Relaxed structures from a DFT study of these cases:
- a 2-atom Ni cluster on bare Si(100), with buckled dimers (p(2×2))
- a single Ni adatom on bare Si(100), with buckled dimers (p(2×2))
- a 3-atom Ni cluster on bare Si(100), with buckled dimers (p(2×2))
- a 4-atom Ni cluster on bare Si(100), with buckled dimers (p(2×2))
- a 5-atom Ni cluster on bare Si(100), with buckled dimers (p(2×2))
- a 6-atom Ni cluster on bare Si(100), with buckled dimers (p(2×2))

They can include metastable forms and reference structures, such as a clean host or a free molecule. Learned potentials proposed many of the starting structures, and made any amorphous part.

A slab (H16Ni4Si56), relaxed in r2SCAN+rVV10 with the first 32 atoms held:
76
Lattice="10.8715 0 0 0 10.8715 0 0 0 27.7" pbc="T T F"
H 0.814 0.798 2.007
H 6.227 0.815 2
H 1.92 1.904 2.007
H 7.338 1.927 2
H 3.515 3.532 2.007
H 8.969 3.509 2
H 4.622 4.638 2.007
H 10.08 4.621 2
H 6.25 6.233 2.007
H 0.791 6.251 2
H 7.356 7.34 2.007
H 1.903 7.362 2
H 3.533 8.945 2
H 8.951 8.968 2.007
H 4.644 10.056 2
H 10.057 10.074 2.007
Si 0 0 2.928
Si 5.436 0 2.928
Si 2.718 2.718 2.928
Si 8.154 2.718 2.928
Si 0 5.436 2.928
Si 5.436 5.436 2.928
Si 2.718 8.154 2.928
Si 8.154 8.154 2.928
Si 4.077 1.359 4.287
Si 9.513 1.359 4.287
Si 1.359 4.077 4.287
Si 6.795 4.077 4.287
Si 4.077 6.795 4.287
Si 9.513 6.795 4.287
Si 1.359 9.513 4.287
Si 6.795 9.513 4.287
Si 5.459 2.696 5.641
Si 10.844 2.728 5.647
Si 2.721 5.431 5.638
Si 8.176 5.432 5.631
Si 0.032 8.128 5.649
Si 5.406 8.194 5.636
Si 2.718 10.857 5.643
Si 8.123 0.03 5.665
Si 4.091 4.057 6.949
Si 6.786 6.806 6.904
Si 9.536 9.534 6.924
Si 1.356 1.36 6.956
Si 6.769 1.36 7.09
Si 9.505 4.094 7.052
Si 1.393 6.767 7.054
Si 4.061 9.534 7.062
Si 8.03 8.248 8.241
Si 10.786 0.138 8.316
Si 2.714 2.709 8.275
Si 5.452 5.454 8.253
Si 8.071 2.816 8.438
Si 0.076 5.363 8.43
Si 2.796 8.081 8.428
Si 5.329 0.081 8.481
Ni 10.031 8.995 9.187
Si 9.469 6.773 9.572
Si 6.635 9.478 9.732
Si 3.98 1.498 9.816
Si 9.548 1.708 9.825
Si 1.375 3.92 9.786
Si 6.599 4.079 9.791
Si 4.312 6.842 9.774
Si 1.399 9.401 9.753
Si 3.443 4.779 10.457
Ni 10.857 0.137 10.619
Si 7.5 6.056 10.604
Si 8.623 10.476 10.57
Ni 8.188 8.16 10.829
Si 2.22 0.445 10.966
Si 4.948 3.167 11.2
Si 0.416 2.385 11.373
Si 5.827 7.824 11.368
Si 10.275 8.78 11.507
Ni 1.409 9.519 11.984

A slab (H16Ni4Si56), relaxed in r2SCAN+rVV10 with the first 32 atoms held:
76
Lattice="10.8715 0 0 0 10.8715 0 0 0 27.7" pbc="T T F"
H 0.814 0.798 2.007
H 6.227 0.815 2
H 1.92 1.904 2.007
H 7.338 1.927 2
H 3.515 3.532 2.007
H 8.969 3.509 2
H 4.622 4.638 2.007
H 10.08 4.621 2
H 6.25 6.233 2.007
H 0.791 6.251 2
H 7.356 7.34 2.007
H 1.903 7.362 2
H 3.533 8.945 2
H 8.951 8.968 2.007
H 4.644 10.056 2
H 10.057 10.074 2.007
Si 0 0 2.928
Si 5.436 0 2.928
Si 2.718 2.718 2.928
Si 8.154 2.718 2.928
Si 0 5.436 2.928
Si 5.436 5.436 2.928
Si 2.718 8.154 2.928
Si 8.154 8.154 2.928
Si 4.077 1.359 4.287
Si 9.513 1.359 4.287
Si 1.359 4.077 4.287
Si 6.795 4.077 4.287
Si 4.077 6.795 4.287
Si 9.513 6.795 4.287
Si 1.359 9.513 4.287
Si 6.795 9.513 4.287
Si 8.1 0.031 5.624
Si 10.85 2.764 5.623
Si 0.033 8.115 5.638
Si 2.741 10.844 5.621
Si 5.455 2.701 5.665
Si 8.182 5.406 5.666
Si 2.711 5.454 5.667
Si 5.448 8.143 5.652
Si 9.451 9.478 6.848
Si 1.391 1.408 6.865
Si 4.092 4.091 6.964
Si 6.799 6.762 6.973
Si 4.11 9.502 7.031
Si 6.795 1.355 7.11
Si 9.523 4.052 7.112
Si 1.35 6.766 7.096
Si 10.721 0.136 8.02
Si 2.756 2.697 8.259
Si 5.471 5.396 8.345
Si 8.233 8.072 8.265
Si 8.166 2.691 8.54
Si 5.545 10.802 8.548
Si 0.063 5.286 8.565
Si 2.925 8.045 8.584
Ni 3.34 10.228 9.074
Ni 0.931 7.311 9.315
Si 1.072 9.626 9.324
Si 9.613 1.239 9.769
Si 4.071 1.428 9.77
Si 6.903 4.218 9.844
Si 9.51 6.821 9.786
Si 6.935 9.326 9.812
Si 1.526 3.882 9.852
Si 4.103 6.482 9.974
Ni 4.671 8.632 10.333
Si 4.848 3.425 10.605
Si 9.066 9.98 10.588
Si 0.712 1.912 10.833
Si 6.272 7.225 10.752
Si 2.382 0.246 11.046
Ni 2.212 8.882 10.973
Si 10.77 8.474 11.125
Si 3.143 4.829 11.343
Si 7.993 5.767 11.3

A slab (H16Ni4Si56), relaxed in r2SCAN+rVV10 with the first 32 atoms held:
76
Lattice="10.8715 0 0 0 10.8715 0 0 0 27.7" pbc="T T F"
H 0.814 0.798 2.007
H 6.227 0.815 2
H 1.92 1.904 2.007
H 7.338 1.927 2
H 3.515 3.532 2.007
H 8.969 3.509 2
H 4.622 4.638 2.007
H 10.08 4.621 2
H 6.25 6.233 2.007
H 0.791 6.251 2
H 7.356 7.34 2.007
H 1.903 7.362 2
H 3.533 8.945 2
H 8.951 8.968 2.007
H 4.644 10.056 2
H 10.057 10.074 2.007
Si 0 0 2.928
Si 5.436 0 2.928
Si 2.718 2.718 2.928
Si 8.154 2.718 2.928
Si 0 5.436 2.928
Si 5.436 5.436 2.928
Si 2.718 8.154 2.928
Si 8.154 8.154 2.928
Si 4.077 1.359 4.287
Si 9.513 1.359 4.287
Si 1.359 4.077 4.287
Si 6.795 4.077 4.287
Si 4.077 6.795 4.287
Si 9.513 6.795 4.287
Si 1.359 9.513 4.287
Si 6.795 9.513 4.287
Si 8.109 0.048 5.645
Si 5.464 2.696 5.635
Si 2.713 5.444 5.632
Si 0.033 8.129 5.636
Si 5.396 8.197 5.637
Si 2.744 10.84 5.648
Si 10.834 2.749 5.658
Si 8.179 5.399 5.656
Si 1.36 1.361 6.909
Si 4.096 4.071 6.916
Si 6.736 6.763 6.884
Si 9.51 9.535 6.877
Si 1.385 6.786 7.044
Si 6.766 1.372 7.102
Si 9.492 4.056 7.139
Si 4.09 9.524 7.11
Si 8.084 8.165 8.123
Si 2.758 2.692 8.232
Si 5.456 5.4 8.283
Si 0.078 10.817 8.253
Si 5.404 0.054 8.54
Si 0.011 5.483 8.455
Si 2.747 8.099 8.456
Si 8.131 2.668 8.557
Ni 9.282 9.627 9.454
Si 9.495 7.011 9.608
Si 1.391 4.021 9.692
Si 1.37 9.519 9.724
Si 6.889 9.474 9.689
Si 9.391 1.051 9.841
Si 3.981 1.487 9.835
Si 6.679 4.079 9.808
Si 4.16 6.725 9.766
Si 0.636 1.909 10.259
Si 3.464 4.64 10.544
Si 7.618 6.037 10.684
Si 2.202 0.401 11.044
Si 5.955 7.617 10.986
Si 5.034 3.097 11.242
Ni 8.695 7.989 11.396
Si 10.724 8.888 11.418
Ni 10.706 0.407 11.728
Si 8.707 10.346 11.711
Ni 6.747 9.428 11.902

A slab (H16Ni4Si56, net moment 2 μB), relaxed in r2SCAN+rVV10 with the first 32 atoms held:
76
Lattice="10.8715 0 0 0 10.8715 0 0 0 27.7" pbc="T T F"
H 0.814 0.798 2.007
H 6.227 0.815 2
H 1.92 1.904 2.007
H 7.338 1.927 2
H 3.515 3.532 2.007
H 8.969 3.509 2
H 4.622 4.638 2.007
H 10.08 4.621 2
H 6.25 6.233 2.007
H 0.791 6.251 2
H 7.356 7.34 2.007
H 1.903 7.362 2
H 3.533 8.945 2
H 8.951 8.968 2.007
H 4.644 10.056 2
H 10.057 10.074 2.007
Si 0 0 2.928
Si 5.436 0 2.928
Si 2.718 2.718 2.928
Si 8.154 2.718 2.928
Si 0 5.436 2.928
Si 5.436 5.436 2.928
Si 2.718 8.154 2.928
Si 8.154 8.154 2.928
Si 4.077 1.359 4.287
Si 9.513 1.359 4.287
Si 1.359 4.077 4.287
Si 6.795 4.077 4.287
Si 4.077 6.795 4.287
Si 9.513 6.795 4.287
Si 1.359 9.513 4.287
Si 6.795 9.513 4.287
Si 5.458 2.713 5.631
Si 10.815 2.75 5.644
Si 8.187 5.386 5.647
Si 2.71 5.455 5.641
Si 5.392 8.183 5.639
Si 2.738 10.829 5.646
Si 8.141 0.043 5.654
Si 0.039 8.138 5.656
Si 1.385 1.401 6.87
Si 4.141 4.134 6.932
Si 6.763 6.759 6.874
Si 9.599 9.605 6.912
Si 6.784 1.392 7.065
Si 9.462 4.016 7.138
Si 1.379 6.777 7.08
Si 4.036 9.475 7.112
Si 8.113 8.251 7.98
Si 2.781 2.728 8.166
Si 5.504 5.431 8.318
Si 5.379 0.052 8.408
Si 0.027 5.379 8.434
Si 2.696 8.094 8.55
Si 8.102 2.653 8.591
Si 0.361 0.357 8.665
Ni 9.773 9.679 9.181
Si 3.978 1.444 9.703
Si 1.375 3.896 9.661
Si 4.17 6.698 9.81
Si 6.793 9.72 9.809
Si 6.661 4.091 9.867
Si 1.099 9.216 9.931
Si 9.178 0.977 9.954
Ni 8.057 7.889 10.041
Si 9.734 6.439 10.179
Si 2.042 0.375 10.536
Si 3.427 4.595 10.528
Si 0.351 1.958 10.556
Si 6.003 7.668 11.016
Si 4.969 3.023 11.193
Si 7.751 5.79 11.156
Ni 8.432 10.107 11.226
Si 10.092 8.484 11.282
Si 6.461 9.606 12.255
Ni 7.905 7.815 12.372

A slab (H16Ni4Si56), relaxed in r2SCAN+rVV10 with the first 32 atoms held:
76
Lattice="10.8715 0 0 0 10.8715 0 0 0 27.7" pbc="T T F"
H 0.814 0.798 2.007
H 6.227 0.815 2
H 1.92 1.904 2.007
H 7.338 1.927 2
H 3.515 3.532 2.007
H 8.969 3.509 2
H 4.622 4.638 2.007
H 10.08 4.621 2
H 6.25 6.233 2.007
H 0.791 6.251 2
H 7.356 7.34 2.007
H 1.903 7.362 2
H 3.533 8.945 2
H 8.951 8.968 2.007
H 4.644 10.056 2
H 10.057 10.074 2.007
Si 0 0 2.928
Si 5.436 0 2.928
Si 2.718 2.718 2.928
Si 8.154 2.718 2.928
Si 0 5.436 2.928
Si 5.436 5.436 2.928
Si 2.718 8.154 2.928
Si 8.154 8.154 2.928
Si 4.077 1.359 4.287
Si 9.513 1.359 4.287
Si 1.359 4.077 4.287
Si 6.795 4.077 4.287
Si 4.077 6.795 4.287
Si 9.513 6.795 4.287
Si 1.359 9.513 4.287
Si 6.795 9.513 4.287
Si 8.134 0.013 5.649
Si 10.855 2.742 5.649
Si 2.665 5.46 5.622
Si 0.029 8.105 5.64
Si 5.408 8.212 5.621
Si 2.763 10.847 5.641
Si 5.471 2.676 5.665
Si 8.192 5.405 5.665
Si 1.398 1.372 6.897
Si 4.01 4.052 6.865
Si 6.816 6.865 6.864
Si 9.504 9.47 6.897
Si 6.802 1.31 7.133
Si 9.559 4.074 7.132
Si 1.367 6.788 7.114
Si 4.081 9.509 7.114
Si 5.212 5.66 8.003
Si 0.092 10.78 8.117
Si 2.732 2.703 8.283
Si 8.169 8.139 8.283
Si 7.973 2.9 8.475
Si 2.681 8.191 8.534
Si 0.033 5.471 8.582
Si 5.401 10.839 8.582
Si 6.438 4.435 9.407
Ni 7.42 0.928 9.545
Si 9.666 1.206 9.479
Ni 9.944 3.452 9.546
Si 4.027 1.467 9.811
Si 1.442 3.951 9.837
Si 4.111 6.761 9.773
Si 9.405 6.845 9.81
Si 6.92 9.429 9.836
Si 1.256 9.616 9.779
Si 3.534 4.672 10.668
Si 6.2 7.338 10.668
Ni 7.559 3.312 10.843
Si 2.113 0.628 10.872
Si 10.243 8.76 10.871
Si 0.408 2.233 11.124
Si 5.231 3.108 11.063
Si 7.765 5.641 11.064
Si 8.638 10.464 11.124
Ni 9.148 1.724 11.533

A slab (H16Ni4Si56), relaxed in r2SCAN+rVV10 with the first 32 atoms held:
76
Lattice="10.8715 0 0 0 10.8715 0 0 0 27.7" pbc="T T F"
H 0.814 0.798 2.007
H 6.227 0.815 2
H 1.92 1.904 2.007
H 7.338 1.927 2
H 3.515 3.532 2.007
H 8.969 3.509 2
H 4.622 4.638 2.007
H 10.08 4.621 2
H 6.25 6.233 2.007
H 0.791 6.251 2
H 7.356 7.34 2.007
H 1.903 7.362 2
H 3.533 8.945 2
H 8.951 8.968 2.007
H 4.644 10.056 2
H 10.057 10.074 2.007
Si 0 0 2.928
Si 5.436 0 2.928
Si 2.718 2.718 2.928
Si 8.154 2.718 2.928
Si 0 5.436 2.928
Si 5.436 5.436 2.928
Si 2.718 8.154 2.928
Si 8.154 8.154 2.928
Si 4.077 1.359 4.287
Si 9.513 1.359 4.287
Si 1.359 4.077 4.287
Si 6.795 4.077 4.287
Si 4.077 6.795 4.287
Si 9.513 6.795 4.287
Si 1.359 9.513 4.287
Si 6.795 9.513 4.287
Si 5.49 2.678 5.649
Si 2.729 5.447 5.637
Si 8.119 5.444 5.63
Si 2.735 10.836 5.64
Si 8.131 0.036 5.659
Si 10.837 2.732 5.654
Si 0.029 8.145 5.659
Si 5.386 8.202 5.661
Si 1.362 1.34 6.905
Si 4.154 4.096 6.9
Si 6.751 6.816 6.931
Si 9.536 9.551 6.927
Si 9.352 4.01 7.029
Si 6.781 1.333 7.139
Si 1.439 6.833 7.05
Si 4.062 9.536 7.131
Si 2.876 2.609 8.134
Si 0.02 5.312 8.19
Si 8.138 8.199 8.199
Si 0.003 0.033 8.306
Si 5.419 5.472 8.3
Si 8.084 2.701 8.612
Si 2.723 8.242 8.628
Si 5.441 10.85 8.6
Si 1.327 3.76 9.323
Ni 1.6 6.335 9.448
Si 9.771 7.06 9.41
Ni 9.081 4.77 9.565
Si 9.609 1.346 9.846
Si 6.661 4.194 9.837
Si 4.173 6.774 9.827
Si 6.804 9.296 9.843
Si 4.131 1.57 9.851
Si 1.265 9.65 9.89
Si 2.036 0.874 10.613
Si 8.827 10.145 10.616
Si 3.043 4.878 10.717
Si 7.72 6.147 10.769
Si 0.403 2.459 11.164
Si 4.87 3.364 11.242
Ni 0.786 4.716 11.178
Si 10.454 8.589 11.214
Si 5.909 7.622 11.286
Ni 9.889 6.381 11.423

A slab (H16Ni4Si56), relaxed in r2SCAN+rVV10 with the first 32 atoms held:
76
Lattice="10.8715 0 0 0 10.8715 0 0 0 27.7" pbc="T T F"
H 0.814 0.798 2.007
H 6.227 0.815 2
H 1.92 1.904 2.007
H 7.338 1.927 2
H 3.515 3.532 2.007
H 8.969 3.509 2
H 4.622 4.638 2.007
H 10.08 4.621 2
H 6.25 6.233 2.007
H 0.791 6.251 2
H 7.356 7.34 2.007
H 1.903 7.362 2
H 3.533 8.945 2
H 8.951 8.968 2.007
H 4.644 10.056 2
H 10.057 10.074 2.007
Si 0 0 2.928
Si 5.436 0 2.928
Si 2.718 2.718 2.928
Si 8.154 2.718 2.928
Si 0 5.436 2.928
Si 5.436 5.436 2.928
Si 2.718 8.154 2.928
Si 8.154 8.154 2.928
Si 4.077 1.359 4.287
Si 9.513 1.359 4.287
Si 1.359 4.077 4.287
Si 6.795 4.077 4.287
Si 4.077 6.795 4.287
Si 9.513 6.795 4.287
Si 1.359 9.513 4.287
Si 6.795 9.513 4.287
Si 2.697 5.447 5.616
Si 8.187 5.407 5.644
Si 10.869 8.143 5.641
Si 5.409 8.199 5.65
Si 8.13 0.017 5.66
Si 5.476 2.672 5.654
Si 10.848 2.748 5.653
Si 2.742 10.858 5.659
Si 1.349 1.364 6.928
Si 4.062 4.048 6.888
Si 6.808 6.811 6.882
Si 9.496 9.502 6.942
Si 1.349 6.793 7.01
Si 6.81 1.349 7.132
Si 9.511 4.073 7.105
Si 4.09 9.542 7.117
Si 5.417 5.453 8.131
Si 10.815 0.039 8.251
Si 2.708 2.721 8.266
Si 8.145 8.127 8.277
Si 2.642 8.233 8.44
Si 10.846 5.425 8.525
Si 8.17 2.705 8.55
Si 5.476 10.866 8.579
Ni 2.219 5.948 8.996
Si 6.661 4.181 9.622
Si 4.264 6.898 9.578
Si 1.251 9.672 9.747
Si 9.679 1.387 9.846
Si 4.065 1.498 9.811
Si 1.378 3.927 9.775
Si 9.549 6.945 9.787
Si 6.902 9.379 9.838
Si 1.987 0.825 10.612
Ni 1.701 7.689 10.591
Si 9.041 10.132 10.604
Si 7.582 6.13 10.697
Si 4.805 3.357 11.014
Si 3.095 5.09 11.003
Si 5.84 7.777 11.241
Si 0.402 2.4 11.312
Ni 5.624 5.394 11.275
Si 10.57 8.483 11.301
Ni 3.792 7.016 11.754

A slab (H16Ni4Si56), relaxed in r2SCAN+rVV10 with the first 32 atoms held:
76
Lattice="10.8715 0 0 0 10.8715 0 0 0 27.7" pbc="T T F"
H 0.814 0.798 2.007
H 6.227 0.815 2
H 1.92 1.904 2.007
H 7.338 1.927 2
H 3.515 3.532 2.007
H 8.969 3.509 2
H 4.622 4.638 2.007
H 10.08 4.621 2
H 6.25 6.233 2.007
H 0.791 6.251 2
H 7.356 7.34 2.007
H 1.903 7.362 2
H 3.533 8.945 2
H 8.951 8.968 2.007
H 4.644 10.056 2
H 10.057 10.074 2.007
Si 0 0 2.928
Si 5.436 0 2.928
Si 2.718 2.718 2.928
Si 8.154 2.718 2.928
Si 0 5.436 2.928
Si 5.436 5.436 2.928
Si 2.718 8.154 2.928
Si 8.154 8.154 2.928
Si 4.077 1.359 4.287
Si 9.513 1.359 4.287
Si 1.359 4.077 4.287
Si 6.795 4.077 4.287
Si 4.077 6.795 4.287
Si 9.513 6.795 4.287
Si 1.359 9.513 4.287
Si 6.795 9.513 4.287
Si 8.111 0.024 5.641
Si 5.465 2.66 5.621
Si 10.842 2.768 5.64
Si 8.207 5.412 5.622
Si 0.018 8.129 5.648
Si 2.737 10.86 5.649
Si 2.681 5.465 5.664
Si 5.401 8.197 5.665
Si 1.367 1.403 6.898
Si 4.057 4.005 6.864
Si 6.86 6.819 6.864
Si 9.475 9.499 6.898
Si 6.792 1.363 7.113
Si 9.505 4.084 7.114
Si 1.313 6.795 7.13
Si 4.07 9.563 7.132
Si 5.658 5.213 8.004
Si 10.781 0.091 8.118
Si 2.704 2.733 8.283
Si 8.14 8.167 8.282
Si 8.189 2.682 8.534
Si 2.897 7.972 8.469
Si 5.472 0.035 8.582
Si 10.838 5.4 8.583
Si 4.426 6.437 9.406
Ni 0.931 7.416 9.545
Si 1.208 9.663 9.479
Ni 3.456 9.936 9.545
Si 9.614 1.256 9.78
Si 3.952 1.444 9.837
Si 1.467 4.026 9.811
Si 6.759 4.113 9.774
Si 9.428 6.921 9.838
Si 6.844 9.402 9.808
Si 4.668 3.538 10.667
Si 7.337 6.2 10.671
Ni 3.312 7.559 10.848
Si 0.63 2.11 10.868
Si 8.76 10.239 10.864
Si 2.235 0.409 11.12
Si 3.102 5.233 11.065
Si 5.638 7.764 11.058
Si 10.464 8.64 11.121
Ni 1.723 9.151 11.535

A slab (H16Ni4Si56), relaxed in r2SCAN+rVV10 with the first 32 atoms held:
76
Lattice="10.8715 0 0 0 10.8715 0 0 0 27.7" pbc="T T F"
H 0.814 0.798 2.007
H 6.227 0.815 2
H 1.92 1.904 2.007
H 7.338 1.927 2
H 3.515 3.532 2.007
H 8.969 3.509 2
H 4.622 4.638 2.007
H 10.08 4.621 2
H 6.25 6.233 2.007
H 0.791 6.251 2
H 7.356 7.34 2.007
H 1.903 7.362 2
H 3.533 8.945 2
H 8.951 8.968 2.007
H 4.644 10.056 2
H 10.057 10.074 2.007
Si 0 0 2.928
Si 5.436 0 2.928
Si 2.718 2.718 2.928
Si 8.154 2.718 2.928
Si 0 5.436 2.928
Si 5.436 5.436 2.928
Si 2.718 8.154 2.928
Si 8.154 8.154 2.928
Si 4.077 1.359 4.287
Si 9.513 1.359 4.287
Si 1.359 4.077 4.287
Si 6.795 4.077 4.287
Si 4.077 6.795 4.287
Si 9.513 6.795 4.287
Si 1.359 9.513 4.287
Si 6.795 9.513 4.287
Si 8.1 0.026 5.619
Si 5.471 2.667 5.641
Si 10.837 2.778 5.625
Si 2.704 5.445 5.645
Si 8.205 5.406 5.638
Si 0.032 8.112 5.659
Si 5.417 8.179 5.651
Si 2.755 10.842 5.665
Si 1.386 1.438 6.862
Si 4.077 4.037 6.896
Si 6.841 6.805 6.885
Si 9.45 9.495 6.86
Si 6.808 1.347 7.121
Si 9.511 4.072 7.128
Si 1.362 6.737 7.118
Si 4.12 9.511 7.136
Si 10.657 0.225 8.003
Si 5.552 5.34 8.12
Si 2.761 2.687 8.274
Si 8.159 8.145 8.275
Si 2.527 8.301 8.46
Si 5.479 0.034 8.599
Si 8.107 2.756 8.552
Si 10.869 5.398 8.583
Si 4.344 6.766 9.428
Si 0.99 9.835 9.398
Ni 4.412 8.99 9.615
Ni 2.074 6.346 9.654
Si 9.569 1.327 9.778
Si 4.01 1.456 9.832
Si 1.518 3.979 9.831
Si 6.591 4.088 9.835
Si 9.476 6.901 9.798
Si 6.877 9.368 9.86
Si 7.4 6.147 10.577
Si 9.009 10.087 10.634
Si 0.818 1.861 10.652
Ni 2.108 8.747 10.844
Si 3.442 4.905 10.882
Si 2.372 0.172 11.037
Si 10.678 8.514 11.094
Si 4.947 3.127 11.259
Si 5.85 7.727 11.268
Ni 3.711 7.057 11.444

A slab (H16Ni4Si56, net moment 1 μB), relaxed in r2SCAN+rVV10 with the first 32 atoms held:
76
Lattice="10.8715 0 0 0 10.8715 0 0 0 27.7" pbc="T T F"
H 0.814 0.798 2.007
H 6.227 0.815 2
H 1.92 1.904 2.007
H 7.338 1.927 2
H 3.515 3.532 2.007
H 8.969 3.509 2
H 4.622 4.638 2.007
H 10.08 4.621 2
H 6.25 6.233 2.007
H 0.791 6.251 2
H 7.356 7.34 2.007
H 1.903 7.362 2
H 3.533 8.945 2
H 8.951 8.968 2.007
H 4.644 10.056 2
H 10.057 10.074 2.007
Si 0 0 2.928
Si 5.436 0 2.928
Si 2.718 2.718 2.928
Si 8.154 2.718 2.928
Si 0 5.436 2.928
Si 5.436 5.436 2.928
Si 2.718 8.154 2.928
Si 8.154 8.154 2.928
Si 4.077 1.359 4.287
Si 9.513 1.359 4.287
Si 1.359 4.077 4.287
Si 6.795 4.077 4.287
Si 4.077 6.795 4.287
Si 9.513 6.795 4.287
Si 1.359 9.513 4.287
Si 6.795 9.513 4.287
Si 8.139 0.034 5.627
Si 10.853 2.737 5.64
Si 8.148 5.416 5.634
Si 0.049 8.117 5.627
Si 5.382 8.19 5.631
Si 2.719 0.006 5.673
Si 5.477 2.672 5.669
Si 2.736 5.427 5.65
Si 6.717 6.769 6.892
Si 9.566 9.559 6.864
Si 1.379 1.43 6.98
Si 9.44 4.011 7.041
Si 4.108 4.059 6.962
Si 1.414 6.788 7.038
Si 6.815 1.313 7.122
Si 4.073 9.525 7.095
Si 8.053 8.266 8.049
Si 0.047 0.007 8.262
Si 5.5 5.353 8.319
Si 10.816 5.382 8.33
Si 2.746 2.772 8.357
Si 8.187 2.629 8.549
Si 5.431 10.852 8.546
Si 2.921 8.071 8.57
Ni 0.897 7.321 9.255
Si 9.351 6.989 9.401
Si 1.246 4.021 9.725
Si 1.338 9.527 9.718
Si 9.621 1.188 9.839
Si 4.168 1.552 9.848
Si 6.822 4.099 9.808
Si 6.852 9.332 9.773
Si 4.241 6.551 9.922
Si 9.01 9.859 10.517
Si 2.158 0.637 10.58
Ni 2.222 5.941 10.724
Si 6.432 7.175 10.661
Ni 10.616 5.838 10.792
Si 0.492 2.143 11.11
Si 8.181 5.657 11.055
Si 10.642 8.255 11.116
Si 5.366 2.966 11.322
Si 3.488 4.352 11.447
Ni 1.331 4.037 11.914

A slab (H16Ni4Si56), relaxed in r2SCAN+rVV10 with the first 32 atoms held:
76
Lattice="10.8715 0 0 0 10.8715 0 0 0 27.7" pbc="T T F"
H 0.814 0.798 2.007
H 6.227 0.815 2
H 1.92 1.904 2.007
H 7.338 1.927 2
H 3.515 3.532 2.007
H 8.969 3.509 2
H 4.622 4.638 2.007
H 10.08 4.621 2
H 6.25 6.233 2.007
H 0.791 6.251 2
H 7.356 7.34 2.007
H 1.903 7.362 2
H 3.533 8.945 2
H 8.951 8.968 2.007
H 4.644 10.056 2
H 10.057 10.074 2.007
Si 0 0 2.928
Si 5.436 0 2.928
Si 2.718 2.718 2.928
Si 8.154 2.718 2.928
Si 0 5.436 2.928
Si 5.436 5.436 2.928
Si 2.718 8.154 2.928
Si 8.154 8.154 2.928
Si 4.077 1.359 4.287
Si 9.513 1.359 4.287
Si 1.359 4.077 4.287
Si 6.795 4.077 4.287
Si 4.077 6.795 4.287
Si 9.513 6.795 4.287
Si 1.359 9.513 4.287
Si 6.795 9.513 4.287
Si 8.117 0.022 5.645
Si 10.868 2.734 5.621
Si 8.175 5.429 5.616
Si 0.038 8.102 5.626
Si 5.391 8.197 5.647
Si 2.754 10.841 5.647
Si 5.452 2.699 5.686
Si 2.713 5.449 5.671
Si 1.367 1.35 6.908
Si 6.804 6.825 6.875
Si 9.529 9.495 6.858
Si 4.066 4.059 6.986
Si 9.582 4.142 6.997
Si 6.766 1.338 7.106
Si 1.353 6.781 7.093
Si 4.059 9.509 7.129
Si 8.163 8.185 8.197
Si 0.024 10.809 8.187
Si 2.64 2.66 8.335
Si 8.172 2.841 8.277
Si 0.031 5.406 8.509
Si 5.723 5.653 8.545
Si 2.677 8.125 8.518
Si 5.326 0.006 8.603
Ni 3.949 4.416 9.193
Ni 6.404 3.684 9.338
Si 9.501 1.263 9.443
Ni 7.126 1.236 9.543
Si 9.257 6.641 9.686
Si 6.825 9.385 9.719
Si 1.141 9.436 9.761
Si 3.864 1.354 9.924
Si 1.364 3.96 9.873
Si 3.799 6.592 9.939
Si 7.354 5.428 10.471
Si 5.909 7.303 10.513
Si 9.91 8.741 10.497
Si 1.728 0.647 10.651
Si 0.124 2.26 11.109
Si 4.77 3.206 11.059
Si 8.448 10.434 11.109
Si 7.085 3.11 11.424
Si 2.986 4.899 11.375
Ni 8.81 1.717 11.458

A slab (H16Ni4Si56), relaxed in r2SCAN+rVV10 with the first 32 atoms held:
76
Lattice="10.8715 0 0 0 10.8715 0 0 0 27.7" pbc="T T F"
H 0.814 0.798 2.007
H 6.227 0.815 2
H 1.92 1.904 2.007
H 7.338 1.927 2
H 3.515 3.532 2.007
H 8.969 3.509 2
H 4.622 4.638 2.007
H 10.08 4.621 2
H 6.25 6.233 2.007
H 0.791 6.251 2
H 7.356 7.34 2.007
H 1.903 7.362 2
H 3.533 8.945 2
H 8.951 8.968 2.007
H 4.644 10.056 2
H 10.057 10.074 2.007
Si 0 0 2.928
Si 5.436 0 2.928
Si 2.718 2.718 2.928
Si 8.154 2.718 2.928
Si 0 5.436 2.928
Si 5.436 5.436 2.928
Si 2.718 8.154 2.928
Si 8.154 8.154 2.928
Si 4.077 1.359 4.287
Si 9.513 1.359 4.287
Si 1.359 4.077 4.287
Si 6.795 4.077 4.287
Si 4.077 6.795 4.287
Si 9.513 6.795 4.287
Si 1.359 9.513 4.287
Si 6.795 9.513 4.287
Si 5.466 2.7 5.614
Si 10.837 2.75 5.638
Si 8.176 5.41 5.638
Si 0.046 8.114 5.634
Si 5.403 8.178 5.64
Si 2.734 10.85 5.642
Si 8.13 0.032 5.666
Si 2.678 5.482 5.665
Si 1.356 1.372 6.899
Si 4.088 4.085 6.865
Si 6.782 6.776 6.895
Si 9.514 9.482 6.869
Si 6.729 1.335 7.072
Si 9.525 4.109 7.08
Si 1.348 6.798 7.132
Si 4.02 9.479 7.077
Si 2.645 2.744 8.24
Si 8.065 8.152 8.241
Si 0.036 0.116 8.331
Ni 8.58 0.399 8.298
Si 5.44 5.516 8.296
Si 10.847 5.451 8.523
Si 2.694 8.155 8.544
Si 5.37 10.76 8.499
Si 8.3 2.772 8.571
Ni 4.697 3.466 8.993
Ni 9.974 9.098 9.093
Ni 6.442 1.729 9.29
Si 4.053 1.384 9.815
Si 1.351 3.981 9.769
Si 4.206 6.843 9.798
Si 9.49 6.901 9.823
Si 6.768 9.387 9.805
Si 6.741 4.033 9.897
Si 1.235 9.445 9.909
Si 9.644 1.503 10.029
Si 1.948 0.692 10.449
Si 7.381 6.163 10.448
Si 3.461 4.724 10.487
Si 8.763 10.297 10.673
Si 0.532 2.37 11.33
Si 5.834 7.744 11.28
Si 5.025 3.047 11.355
Si 10.376 8.561 11.377
